Y$_{2}$Co$_{4}$SiGe (space group Amm2), 1/1 superlattice by PBEsol → mean distance from Ge to its 5 nearest neighbours 2.333 Å